Relaxed structures from a DFT study of the aqueous oxidation of the Si-Si bond of Si(OH)3-SiH2PH2 (a cluster model of phosphorus-doped silicon) by HO2⁻; 3 further explicit waters, multistep oxidation

They can include metastable forms and fragments. Learned potentials proposed many of the starting structures.

The reactants' complex (14 H, 8 O, 1 P and 2 Si atoms, charge -1, singlet), relaxed in B3LYP-D4 in a continuum of water:
25
pbc="F F F"
O 1.685 1.843 -0.976
Si 0.948 0.367 -1.166
O 1.339 0.002 -2.746
O -0.625 0.445 -0.874
Si 1.958 -1.253 0.205
P 0.988 -3.31 -0.006
O -1.371 2.809 -0.059
O -0.15 3.187 0.617
O -1.58 -0.348 1.474
O -0.328 1.655 2.796
O -2.082 -1.497 -2.034
H 1.182 2.442 -0.376
H 1.068 -0.869 -3.074
H -1.136 1.892 -0.43
H 3.406 -1.448 -0.095
H 1.861 -0.91 1.652
H 0.887 -3.265 -1.424
H -0.338 -2.845 0.214
H -0.206 2.679 1.48
H -1.305 -1.263 1.633
H -1.213 -0.113 0.571
H -0.927 2.004 3.473
H -0.799 0.87 2.409
H -1.708 -2.306 -1.656
H -1.552 -0.767 -1.611

The products' complex (14 H, 8 O, 1 P and 2 Si atoms, charge -1, singlet), relaxed in B3LYP-D4 in a continuum of water:
25
pbc="F F F"
O 0.474 -0.361 -1.507
Si 1.128 -0.648 0.002
O 1.694 -2.199 -0.027
O 2.515 0.236 0.112
Si -0.902 0.264 -2.145
P -1.261 2.456 -1.713
O -1.998 -1.963 1.139
O 0.048 -0.347 1.13
O -0.009 1.984 2.273
O 1.966 2.879 0.628
O -0.447 -3.935 0.062
H 2.389 1.204 0.264
H 0.988 -2.89 -0.024
H -2.63 -1.616 0.492
H -0.818 0.113 -3.618
H -2.095 -0.471 -1.648
H -1.064 2.338 -0.312
H 0.072 2.86 -1.996
H -1.235 -1.294 1.144
H 0.302 1.866 3.183
H 0 1.055 1.862
H 1.52 3.236 -0.156
H 1.23 2.663 1.26
H -1.103 -3.282 0.422
H -0.765 -4.148 -0.828

An intermediate (14 H, 8 O, 1 P and 2 Si atoms, charge -1, singlet), relaxed in B3LYP-D4 in a continuum of water:
25
pbc="F F F"
O -1.163 -1.1 0.161
Si -1.626 0.484 -0.274
O -2.906 0.002 -1.359
O -2.702 1.182 0.826
Si -0.537 1.469 -2.143
P 0.567 -0.074 -3.425
O -0.18 1.167 0.642
O -0.263 1.154 2.109
O 0.206 -1.503 2.462
O 2.434 0.613 0.228
O 2.868 -1.655 1.67
H -1.726 -1.782 -0.231
H -3.694 -0.353 -0.921
H -2.24 1.461 1.635
H -1.501 2.116 -3.082
H 0.5 2.503 -1.861
H -0.467 -1.05 -3.399
H 1.287 -0.652 -2.344
H -0.038 0.211 2.34
H -0.274 -1.54 1.599
H 1.156 -1.631 2.231
H 2.558 0.432 -0.715
H 1.463 0.805 0.331
H 2.784 -0.82 1.139
H 3.49 -1.439 2.381
